Computed values

Q: What does TASK give for substitutional zinc (Zn_Hf) near the interface in an amorphous HfO2-on-InGa3Zn2O8 stack, both layers amorphous (1.7 Å into the amorphous HfO2 from interface 1, at a site bonded to 6 O) (remark: one site in one model; involves a charge at which the stack's own anions bond to each other; not converged with the cell's size; the same calculation in HSE06 missed its lab check)?
A: The E(0/-2) − EV, with EV of amorphous InGa3Zn2O8 is 1.13 eV.